Calculated properties

Task: estimate the DFT (PBEsol) result for Fe₉AlZn₂ [No. 164].
Answer: energy of mixing from Fe3Zn and Fe3Al in the Pm-3m structure -0.587 meV/atom, Poisson's ratio (Hill average) 0.342, longitudinal speed of sound in a polycrystal 5.303 km/s, transverse speed of sound in a polycrystal 2.597 km/s and elastic Debye temperature 384.4 K